Computed values

Crystal, Case, Method, Remark, "Infrared intensity (per cell, field normal to the surface) [km/mol]"
amorphous SiO2 with 4.1 OH/nm², "band of the Si-O stretch of OH bonded to Si (mixed with the bend of OH bonded to Si; motion of the slab's own bonds; one mode per cell) at the reacting site before the step O-H* + O-Hf(NEtMe)3* → (O)2Hf(NEtMe)2* + HNEtMe (earlier: Hf(NEtMe)4 binds at O-H and loses NEtMe as HNEtMe), cell area 1.5 nm²", r²SCAN+rVV10, "not checked against measurements; one small patch, and a learned potential made the glass", 15
clean 2×1-reconstructed Si(001) surface, "band of the antisymmetric deformation of SiH3 bonded to Sn (2 modes per cell) at the reacting site after the step SiH4(g) → SiH3* + H* (at the two atoms of one dimer (bare Si and bare Sn)), cell area 2.4 nm²", DFT-PBEsol, not checked against measurements; the product may have lower forms, 5.1
OH-terminated α-Al2O3(0001) with 15.3 bridging OH nm⁻², "band of the O-H stretch of hydrogen-bonded OH bonded to two Al (the 3rd highest in wavenumber of 3 such; one mode per cell) at the reacting site after the step O-H* + MoF6 → O-MoF5* + HF, cell area 1.4 nm²", rev-vdW-DF2, not checked against measurements; the product may have lower forms, 6.3
β-Si3N4(0001) with NH2 and NH coverages of 6.0 and 6.0 nm⁻², "band of the symmetric N-H stretch of weakly hydrogen-bonded NH2 bonded to Si (2 modes per cell) at the reacting site before the step N-H* + SiMe3Cl → N-SiMe2Cl* + CH4, cell area 1.5 nm²", DFT-PBEsol, not checked against measurements, 4.0
hydroxylated (-111) face of monoclinic-phase HfO2 with singly coordinated OH at 2.3 nm⁻² and bridging OH at 2.3 nm⁻², "band of the O-H stretch of hydrogen-bonded OH bonded to two Hf (one mode per cell) at the reacting site after the step O-H* + O-HfCl3* → (O)2HfCl2* + HCl (earlier: HfCl4 binds at O-H and loses Cl as HCl), cell area 1.3 nm²", rev-vdW-DF2, not checked against measurements; the product may have lower forms, 26
clean (0001) surface of ruthenium, "band of the C-H stretch of CH3 bonded to three Ru (one mode per cell) at the reacting site before the step Me* + H* → CH4 (earlier: CH4 dissociates at a bond to H), cell area 1.0 nm²", rev-vdW-DF2, not checked against measurements, 0.1
H/Ge(001)-(2×1) (fully covered apart from the reacting sites), "band of the Ge-H stretch of GeH bonded to two Ge (one mode per cell) at the reacting site after the step GeH3* → GeH* + H2(g) (at the two atoms of one dimer (Ge-GeH3 and Ge-H)), cell area 2.6 nm²", r²SCAN+rVV10, "not checked against measurements; this method's intensities are noisy on Si and Ge, and weak ones by twofold or more; the product may have lower forms", 13